DFT results

(112)-oriented tetragonal LaNiGaGe₂ surface (I4mm) | RPBE | Ea(H₂(g) dissociative adsorption, RPBE) 0.19 eV | DFT-RPBE transition state energy for dissociative chemisorption of H₂ 0.19 eV
monoclinic Ba₂PtAg (P2₁/m) | r²SCAN | density 7.31 g/cm3 | E_compound − E_competing phases 25 meV/atom | cohesive energy 3.73 eV atom⁻¹ | total DOS at the Fermi energy 0.60 per eV per atom
BN: monolayer hexagonal BN with 3 C added and 1 N removed, structure 1a25be | r²SCAN | relative energy (starting structure = 0) -0.24 eV
a hole in zircon HfSiO4 | PBEsol with a tuned U | polaron self-trapping energy 0.359 eV | activation energy for hopping 0.412 eV | optical trap depth E_opt 1.99 eV
monoclinic RaNiSi (C2/m) | r²SCAN | volume per atom 26.7 A^3/atom
trigonal KZr₂S₂ (P-3m1) | r²SCAN | formation energy from the elements -1.26 eV atom⁻¹
cubic plumbous chloride (Fm-3m) | r2SCAN+rVV10 | formation energy from the elements -1.43 eV atom⁻¹; vs expt.: PbCl2 (C23, Pnma): formation enthalpy = -359.1 kJ/mol (298 K)
cubic LuIr₃ (Pm-3m) | GGA-PBE | magnetic moment 0.00 μB per atom
B2 ruthenium monosilicide | r2SCAN+rVV10 | magnetic moment 0.00 μB per atom
rhombohedral Pt₅Cu₃Zn₂ (R-3m) | r²SCAN | magnetic moment 0.00 μB per atom
hexagonal AcSBr (P6₃mc) | HSE06 | calculated band gap 4.30 eV
LiLa2FeO6 (C2/m) | r2SCAN+U | largest atom-resolved magnetic moment 2.65 Bohr magnetons | magnetization 0.00 T | lowest energy among non-FM spin configurations, referenced to FM -9.2 meV per magnetic atom
orthorhombic SrPbSnF₆ (Cmcm) | r2SCAN+rVV10 | formation energy from the elements -3.08 eV atom⁻¹
ZrPtGa (Pnma) | r²SCAN | calculated band gap 0.00 eV
(10-10)-oriented hexagonal PtNbS₂ surface (P-6m2) | GGA-PBE | surface energy σ 0.89 J/m^2
fergusonite lanthanum orthoniobate, interstitial oxygen (Oᵢ) | r²SCAN | binding energy Eb of one inserted O atom -1.11 eV | lattice volume expansion due to a single oxygen interstitial 9.7 Å³ | O-induced change in net cell magnetic moment (one atom added) 0.00 Bohr magnetons
H-Si-CH₂-Si-Cl dimer structure | GGA-PBE | strain and steric energy 0.31 eV per dimer | IP 4.93 eV
orthorhombic Pd₂PtSn₃ (Cmcm) | r²SCAN | density 10.49 g/cm3 | E_compound − E_competing phases 10 meV/atom | cohesive energy 4.47 eV atom⁻¹ | total DOS at the Fermi energy 0.40 per eV per atom
NbRe (Pm-3m), (110) surface | GGA-PBE | work function Φ 4.57 eV
trigonal Ba₂Rh (P-3m1) | GGA-PBE | density 4.77 g/cm3 | E_compound − E_competing phases -64 meV/atom | cohesive energy 3.33 eV atom⁻¹ | total DOS at the Fermi energy 0.73 per eV per atom
beta-lithium orthophosphate | r2SCAN+rVV10 | density 2.54 g/cm3 | E_compound − E_competing phases -156 meV/atom | cohesive energy 5.09 eV atom⁻¹; vs expt.: density = 2.46 g/cm³ (lithiophosphate, measured specific gravity)
PdAsP (P213) | r²SCAN | density 6.92 g/cm3 | E_compound − E_competing phases 47 meV/atom | cohesive energy 3.83 eV atom⁻¹ | total DOS at the Fermi energy 0.05 per eV per atom
tetragonal thorium(IV) silicate (I4₁/amd) | r2SCAN+rVV10, averaged at 300 K | avg. mh* 1.44 m_e
hexagonal gallium monotelluride | r2SCAN+rVV10 | formation energy from the elements -0.41 eV atom⁻¹; vs expt.: GaTe (C2/m): formation enthalpy = -78 kJ/mol (298 K, calorimetry)